DFT results

When the reaction Ir(MeCp)(chd)* → Ir(cyclo[C(CH2)CHCHCHCH])(chd)* + H* on Ir(111) precovered with 5.6 CO per nm² (1.61 nm² cell, chd: 1,3-cyclohexadiene) is calculated with r2SCAN+rVV10//rev-vdW-DF2 (remark: the same calculation in rev-vdW-DF2 missed its lab check on clean surfaces' barriers; any barrier to entering the layer is left out), the transition-state energy relative to the gas-phase reactant is -0.71 eV. When SiH(CH3)3(ads) → Si(CH3)3(ads) + H(ads) on Mo(110) at a F precoverage of 10.7 nm⁻² (A = 1.12 nm²) is calculated with r2SCAN+rVV10//rev-vdW-DF2 (remark: the same calculation in rev-vdW-DF2 missed its lab check on clean surfaces' barriers; the layer has a lower arrangement that the search missed; the layer rearranges into a higher form than its reference, and a lower one may exist; any barrier to entering the layer is left out), the transition-state energy relative to the gas-phase reactant is -0.92 eV. We ran RPBE//rev-vdW-DF2 on CH3CH2I(ads) → CH3CHI(ads) + H(ads) on Ru(0001) with 1.3 nm⁻² of preadsorbed 1,5-cyclooctadiene (1.59 nm² cell, cod: 1,5-cyclooctadiene) (remark: a lower path, on which other bonds change too, may exist; any barrier to entering the layer is left out; a reactant or product has no intact minimum; further bonds break past the saddle) and found that its transition-state energy relative to the gas-phase reactant is 0.82 eV. We ran rev-vdW-DF2 on the cleavage reaction H2O2(a) → 2 OH(a) on the CH2CHCH2-covered Rh(111) facet (3.0 CH2CHCH2 per square nanometre) (A = 1.01 nm²) (remark: this method missed its lab check on clean surfaces' barriers; any barrier to entering the layer is left out) and found that its transition-state energy relative to the gas-phase reactant is -0.56 eV.